DFT results

| crystal | space group | system | experiment | method | mean electron mass [electron masses] |
|---|---|---|---|---|---|
| ordered Ba0.5Sr0.5HfO3 | P4/mmm | under uniaxial strain of +2% in the [001] direction | - | AM05 | 0.47 |
| ordered Ba0.5Sr0.5Hf0.5Zr0.5O3 | Pmmm | - | - | r2SCAN | 0.51 |
| ordered Mg0.5Zn0.5Se | P3m1 | uniaxially strained by +2.25% along [11-20], zero transverse strain | - | RPBE+D3 | 0.14 |
| hafnium zirconium tin selenide (Hf2ZrSnSe8) | I-42m | - | - | optB88-vdW | 0.62 |
| LiBaLaTeO6 | F-43m | - | - | r2SCAN+D4 | 1.61 |
| In2GaP3 | P3m1 | +1.5% uniaxial strain along [0001] | - | PBEsol | 0.06 |
| ordered SnGe1.5Si0.5N4 | C2 | under biaxial strain of +2.4% in the (001) plane | - | PBE | 0.15 |
| 33R-SiC | R3m | -3% uniaxial strain along [1-100] | unstrained SiC (α, wurtzite, P63mc): electron mass = 0.6 m_e | mBJ | 0.49 |
| ordered MgGe0.5Si0.5O3 | Cc | - | - | PBEsol | 0.41 |
| lutetium scandate | R3m | constrained to the InScO3 lattice | - | mBJ | 0.96 |
| lithium silver aluminum oxide (Li2AgAl3O6) | C2/m | - | - | PBE+D3(BJ) | 0.45 |
| Li5PS4Cl2 | Amm2 | under biaxial strain of -0.5% in the (001) plane | - | PBE | 1.25 |